Q: What does PET-OMat-S (machine-learned potential) give for tetragonal La-Mn-Zn compound LaMn4Zn8 (I4/mmm, No. 139)?
A: The ΔEf is -0.1 eV atom⁻¹.